Calculated properties

- amorphous Al$_{2}$O$_{3}$ with 7.2 OH/nm², reaction MoCl5 → MoCl4* + Cl* at a full inhibitor layer of FC6H4NH2 (bound by FC6H4NH2 + OH* → C6H5NF* + H2O; 3.6 per nm²), 1.11 nm² cell: r²SCAN+rVV10 (remark: an unconfirmed saddle; one patch of a glass that a learned potential made; the slab has a lower form) Bader partial charge on the reacting Al atom in the transition-state structure 2.57 e, Bader partial charge on the reacting O atom in the transition-state structure -1.35 e, Bader partial charge on the reacting Mo atom in the transition-state structure 1.98 e, Bader partial charge on the reacting Cl atom in the transition-state structure -0.72 e